Computed values

Task: estimate the PBEsol on HSE06 geometries result for Sb on Sn's site next to a vacancy of Sn in rutile SnO2 (space group P42/mnm) (charge -2, spin 1/2, about C1 symmetry, nucleus: Sn with 6 O at 2.02 to 2.08 Å, 2.06 Å from the atom with the most spin) (remark: not fully relaxed; the isotropic part lacks core polarization).
Answer: ¹¹⁹Sn isotropic hyperfine parameter 256 MHz and axial component b of the tin-119 hyperfine tensor (A∥ = A_iso + 2b) 3.75 MHz